Calculated properties

Crystal	Symmetry	System	Theory	Magnetic moment [μB/atom]
Fe<sub>2</sub>Co<sub>2</sub>Pd intermetallic	I4mm	(100)-plane biaxial strain: +1.5%	DFT-LDA	1.7
La2ScRuO6 (lanthanum scandium ruthenium oxide)	P4/mmm, tetragonal	-	DFT (PBE)	0.1